Calculated properties

With ωB97X-D3(BJ), we obtain for the transition state for the gas-phase protolysis reaction Ta(CH3O)Br4 + CH3OH → Ta(CH3O)2Br3 + HBr (singlet PES) a H-Br distance (forming bond) of 1.52 Å and a forming-bond H-Br Mayer BO of 0.75.